The Si<sub>As</sub>–Zn<sub>Ga</sub> pair in ZB GaAs (charge -1, spin 1/2, about C3v symmetry, nucleus: As with 1 Zn at 2.43 Å and 3 Ga at 2.43 to 2.44 Å, 4.02 Å from the atom with the most spin, mean of 3 alike) was studied in hybrid DFT (HSE06), where its quadrupole coupling eQVzz/h of ⁷⁵As equals -54.3 MHz, its field-gradient asymmetry η equals 0.26, its net spin on the atom (in its Voronoi cell) equals 0.035 electrons, its net s spin on the atom (in its PAW sphere) equals 0.002 electrons, its net p spin on the atom (in its PAW sphere) equals 0.018 electrons and its net d spin on the atom (in its PAW sphere) equals 0.001 electrons.